Al₄NiCuPt₄Ru₆ [I4/mmm, No. 139]
functional: DFT (PBEsol)
volume per atom: 13 Å3/atom

Sn₃Pd₂Ca₂Ge [Cm, No. 8]
functional: DFT (PBEsol)
density of states within about 0.4 eV of the Fermi energy: 0.361 states/eV per atom
formation energy referenced to the Cmcm phases of CaPdSn₂ and CaPdGe₂: 10.72 meV/atom

GaPdRuHf [I4̄m2, No. 119], neutral Ga vacancy defect (Vac_Ga), 32-atom cell
functional: N12
density of states within about 0.4 eV of the Fermi energy: 0.412 states/eV per atom

Mo₂S₃Te [P2/m, No. 10], neutral native Te interstitial (Teᵢ), 24-atom cell, from the pure elements
functional: r²SCAN+rVV10
remark: doubtful: it includes the strain energy of another functional's geometry
formation energy: 2.6 eV

Pt₃RuY₄ (110) [P4/mmm, No. 123], 12.1 Å film
functional: HSE06 hybrid DFT
density of states within about 0.2 eV of the Fermi energy: 0.505 states/eV per atom

NbW₂TiSe₈ [P6̄m2, No. 187], In at the W position (In_W), 25% In
functional: r²SCAN+rVV10
density of states within about 0.4 eV of the Fermi energy: 0.384 states/eV per atom

Mo₄W₃Ta [Immm, No. 71]
functional: PET-OMat-S (machine-learned potential)
formation enthalpy: -0.1 eV/atom

Mo5S7SeTe2, I substituting for Te (site 2 of 2) in a sheet, 16.7% I
functional: HISS
calculated highest occupied to lowest unoccupied eigenvalue gap: 1.095 eV
total magnetization of the cell: 1 μB
highest spin magnetic moment among all atomic sites: 0.701 μB

RbK2OsO4 [I-4m2], (100) surface, 9.5 Å film
functional: WC
magnetic moment per atom: 0.1 μ_B/atom

Ca2TiNi3As4 [C222], P substituting for As (site 2 of 3), 1 in 12
functional: DFT (PBEsol)
density of states within about 0.4 eV of the Fermi energy: 0.488 states/eV per atom

BiSrBS₄ (001) [C2/m, No. 12], 14.6 Å film
functional: HSE06 hybrid DFT
calculated minimum direct band gap: 2.897 eV

gunningite (H₂ZnSO₅), neutral Zn vacancy defect (Vac_Zn), 36-atom cell
functional: DFT (PBEsol)
total magnetization of the cell: 2 μB
highest spin magnetic moment among all atomic sites: 0.182 μB

Cr₅Mo₄ [I4/mmm, No. 139]
functional: DFT (PBEsol)
volume per atom: 13 Å3/atom

Li₂O (010) [Pnma, No. 62], 7.7 Å film
functional: PBEsol+D3
calculated minimum direct band gap: 2.755 eV

Al₅ScN₆ [P31m, No. 157]
functional: DFT (PBEsol)
Hill-averaged shear modulus G_H: 95.78 GPa
VRH Young's modulus: 245.8 GPa
elastic tensor component C11: 331.7 GPa
elastic tensor component C12: 145.2 GPa
elastic tensor component C13: 121.5 GPa

marcasite-type OsTe₂ (010), 9.6 Å film
functional: HSE06 hybrid DFT
remark: doubtful: it includes the strain energy of another functional's geometry
surface energy: 1.3 J/m2

BaCaNi4Ge2 [P-6m2]
functional: PET-OMat-S (machine-learned potential)
minimum optical phonon frequency ω_min at the Γ point (imaginary modes negative): 40.87 1/cm

MgLa2Cu4Si3 [P-4m2]
functional: DFT (PBEsol)
density of states within about 0.4 eV of the Fermi energy: 0.440 states/eV per atom

CdSnZnO3 [P21/m], neutral Cd-on-Sn antisite, 24-atom cell
functional: r²SCAN+D3(BJ)-ATM
calculated maximum bandgap in the neighbourhood of the Fermi energy: 0.965 eV
calculated highest occupied to lowest unoccupied eigenvalue gap: 0.965 eV

HgCd₂S₂Te (100) [I4̄m2, No. 119], 8.6 Å film
functional: HSE06 hybrid DFT
calculated VBM–CBM gap: 1.6 eV

PtCaGeSi₂ [I4mm, No. 107]
functional: MACE-MPA-0 (machine-learned potential)
Hill-averaged shear modulus G_H: 30.02 GPa
VRH Young's modulus: 81.53 GPa
elastic tensor component C11: 137.9 GPa
elastic tensor component C12: 55.25 GPa
elastic tensor component C13: 80.20 GPa
elastic tensor component C33: 165.9 GPa

modified-fluorite RuO₂, Rh at the Ru position (Rh_Ru), 1 in 8
functional: r²SCAN+D3(BJ)-ATM
density of states within about 0.4 eV of the Fermi energy: 0.461 states/eV per atom

In₃AgAu₂Y₂Ca [Imm2, No. 44]
functional: DFT-LDA
density of states within about 0.4 eV of the Fermi energy: 0.463 states/eV per atom

Ga₂MgPt₂ [Cm, No. 8]
functional: PET-OMat-S (machine-learned potential)
formation energy referenced to the P3̄m1 phases of Pt₂Mg₃ and Pt₂Ga₃: -57.56 meV/atom

NiFr₂H₄ [I4/mmm, No. 139]
functional: DFT (PBEsol)
calculated VBM–CBM gap: 0.9 eV

Al₂GaAuLa (100) [Imm2, No. 44], 8.6 Å film
functional: r2SCAN meta-GGA
density of states within about 0.2 eV of the Fermi energy: 0.547 states/eV per atom

Heusler TiCo2Al [Fm-3m], Nb substituting for Al, 1 in 8
functional: r2SCAN meta-GGA
density of states within about 0.4 eV of the Fermi energy: 0.340 states/eV per atom
spin polarisation near the Fermi level: 87.55 %
total magnetization of the cell: 10 μB
highest spin magnetic moment among all atomic sites: 0.986 μB

Pb₂Nb [Fddd, No. 70]
functional: DFT (PBEsol)
density of states within about 0.4 eV of the Fermi energy: 0.569 states/eV per atom
Hill-averaged shear modulus G_H: 44.70 GPa
VRH Young's modulus: 115.7 GPa
Hill-averaged Poisson ratio: 0.294
longitudinal sound speed in the polycrystalline material: 3.593 km s⁻¹
polycrystalline shear wave velocity: 1.940 km s⁻¹

RuTiGe [Pnma, No. 62], neutral Ru vacancy defect (Vac_Ru), 24-atom cell, from the pure elements
functional: PET-MAD-S 1.6 (machine-learned potential)
formation energy: 1.5 eV

HgEu (110) [Pm3̄m, No. 221], 5.4 Å film
functional: HISS
remark: doubtful
density of states within about 0.2 eV of the Fermi energy: 0.672 states/eV per atom

Ga₂Ti₆O [Fm3̄m, No. 225], neutral native O interstitial (Oᵢ), 36-atom cell, from the pure elements
functional: HSE06 hybrid DFT
remark: doubtful: it includes the strain energy of another functional's geometry
formation energy: -2.7 eV

Ni₂SrSb₂ [P4/nmm, No. 129], neutral Ni vacancy defect (Vac_Ni) (5-fold site), 30-atom cell, from the pure elements
functional: r²SCAN+rVV10
remark: doubtful: it includes the strain energy of another functional's geometry
formation energy: 0.4 eV